Calculated properties

RPBE//rev-vdW-DF2 predicts that Ru(Me-amd)2(CO)2 adsorbed on Ru(0001) precovered with 23.9 B per nm² (1.59 nm² cell, Me-amd: N,N'-dimethylacetamidinate) (remark: the same calculation in rev-vdW-DF2 missed its lab check on clean surfaces; the surface itself rearranges; the search may have missed a lower arrangement of the layer; the clean surface was searched harder than the layer; it binds differently on the clean surface) has an adsorption energy relative to that on the clean surface (positive = destabilized) of 0.18 eV. rev-vdW-DF2 predicts that CH₃OH(ads) on C₆H₆-precovered Mo(321) with a C₆H₆ areal density of 1.2 × 10^14 cm⁻² (1.67 nm² surface supercell) (remark: this method missed its lab check on clean surfaces; the clean surface's cell may differ in width) has an adsorption energy relative to that on the clean surface (positive = destabilized) of 0.05 eV.